With r2SCAN, we obtain for the (101) surface of Sc5Co4Ga (space group P4/mmm) (9.2 Å film) (remark: doubtful) a spin polarization near E_F of 34.50 %.

With r2SCAN, we obtain for Mg incorporated on the Zr sublattice (MgZr) (7-fold site) in Zr5Te4 (space group I4/m) (1/15 substitution) a lattice constant a of 10.85 angstrom, a c of 3.922 angstrom, an avg. dopant–NN distance (7 neighbors) of 3.007 angstrom and a lattice volume change on a per-atom basis of 0.758 %.

Calculations on the (010) surface plane of Ba2InPbP (space group P2_1/m) (thickness t = 4.7 Å) with PET-MAD-S 1.6 (machine-learned potential) yield an E_surf of 0.51 J/m^2.

With HSE06, we obtain for HfNiAuAl (space group P-3m1) (remark: doubtful: it includes the strain energy of another functional's geometry) a formation energy per atom of -0.62 eV atom⁻¹.

Calculations on the (100) surface plane of Nb2Au (space group P4/nmm) (thickness t = 6.7 Å) with PBEsol yield an E_surf of 2.43 J/m^2.

With PBEsol, we obtain for a neutral O vacancy (next to 1 Nb and 2 Ti) in HfNbTi2O8 (space group Immm) (36-atom cell) a D(E) averaged from about 0.4 eV below to about 0.4 eV above E_F of 0.434 states/eV per atom, a spin polarization near E_F of 10.15 %, a total spin magnetic moment of the cell of 0.997 μB and a largest local spin magnetic moment μ_spin of 0.100 μB.

Calculations on Cu2MoCl6 (space group R3) with r2SCAN (remark: doubtful: it includes the strain energy of another functional's geometry) yield a formation energy per atom of -0.90 eV atom⁻¹.

Calculations on TaMnPt2 (space group P4/mmm) with r2SCAN+rVV10 yield a largest local spin magnetic moment μ_spin of 3.090 μB.

When ZnSnO3 (phase not stated) is measured, the band gap is 3.5 eV (1e+20 carriers per cm³). With HSE06+D3(BJ), we obtain for ZnSnO3 (space group R3m) a calculated VBM–CBM gap of 0.23 eV.

With PBEsol, we obtain for the (110) surface plane of Ta5Ru (space group P4/mmm) (thickness t = 9.1 Å) an electron work function of 4.70 eV.

Calculations on a neutral Pd-on-Pt antisite defect (PdPt) in PtPd3Ga4 (space group R3) (32-atom simulation cell, with respect to the elemental phases) with optPBE-vdW (remark: doubtful: it includes the strain energy of another functional's geometry) yield an E_form of 0.03 eV.

Calculations on the (11-20) surface plane of RuIr (space group P-6m2) (thickness t = 5.4 Å) with rev-vdW-DF2 yield a D(E) averaged from about 0.2 eV below to about 0.2 eV above E_F of 1.433 states/eV per atom.

Calculations on ZnIn2SnSb4 (space group I-42m) with PBEsol yield a compression modulus of 45 GPa.

With PBEsol, we obtain for a neutral Sc-site vacancy (VSc) in YScCu (space group I4mm) (supercell of 27 atoms) a D(E) averaged from about 0.4 eV below to about 0.4 eV above E_F of 1.173 states/eV per atom.

With SevenNet-0 (machine-learned potential), we obtain for LaNiPt3Ga6 (space group P-6m2) a formation energy per atom of -0.73 eV atom⁻¹.

Calculations on a neutral H interstitial (H_i) in HCrO2 (space group Cc) (supercell of 32 atoms) with MS-PBEl (remark: doubtful) yield a total spin magnetic moment of the cell of 0.421 μB and a largest local spin magnetic moment μ_spin of 3.109 μB.

Calculations on a neutral Ag vacancy in Pt5Ag (space group P4/mmm) (24-atom cell) with r2SCAN yield a D(E) averaged from about 0.4 eV below to about 0.4 eV above E_F of 1.240 states/eV per atom.

With HSE06, we obtain for Pt incorporated on the Si sublattice (PtSi) in A15 Mo3Si (1/8 substitution) a substitution energy of 0.92 eV.

With HSE12s, we obtain for a (001) film of CaTiF6 (thickness of about 8 Å, with substitution of the outermost F by H) a calculated direct band gap of 4.872 eV.

With PBEsol, we obtain for Sn incorporated on the Ge sublattice (SnGe) in L12 Ni3Ge (space group Pm-3m) (1/8 substitution) a substitution energy of 0.67 eV.

Calculations on the (11-20) surface plane of Ba4N2HBr (space group R-3m) (thickness t = 4.0 Å) with HISS yield a calculated direct band gap of 1.838 eV.

With LDA, we obtain for the (001) surface of WRh4Pt4 (space group I4/mmm) (3.9 Å film) an electron work function of 5.57 eV.

With HSE06, we obtain for Mn incorporated on the Ru sublattice (MnRu) in RuRhPt2Al4 (space group P4mm) (1/4 substitution) (remark: doubtful: it includes the strain energy of another functional's geometry) a substitution energy of 2.20 eV.

With r2SCAN, we obtain for Al substituting for Cu in Cu3Sn (space group P63/mmc) (1 in 18) a lattice constant a of 5.569 angstrom, a c of 4.254 angstrom, an avg. dopant–NN distance (12 neighbors) of 2.734 angstrom and a lattice volume change on a per-atom basis of 1.569 %.